First-principles data

amorphous In-Ga-O with In:Ga = 1:2, Ga atom (bonded to 5 O; to 4 O without the defect; 2.91 Å from the defect) at interstitial H (charge -1; as a hydroxyl; nearest metals In at 2.6 Å, In at 2.7 Å, Ga at 2.9 Å, Ga at 3.0 Å and Ga at 3.2 Å) by LAK on r²SCAN geometries (remark: such values missed their lab check; a learned potential made the glass; metals trap two of the electrons, and in HSE06 such forms are almost never as stable as charge +1; includes a lasting rearrangement of the glass; the sign means little, as η is near 1) → C_Q(⁷¹Ga) 16.7 MHz
Ge–O bond rupture in GeH₃-OH on reaction with HF in aqueous medium, with 3 extra explicit water molecules and 1 M etchant, via an associative route by PBE0-D3(BJ)/SMD//B3LYP-D4 (remark: this method missed its lab check; in ωB97M-V/SMD it lies below a neighboring minimum, so is no barrier from that side) → relative Gibbs free energy of TS1 (Ge-F bond forming and 2 H transfers, 25 °C, separated reactants set to zero) 61.5 kJ mol⁻¹, ΔG(TS2, 2 H transfers) vs. separated reactants at 25 °C 60.8 kJ mol⁻¹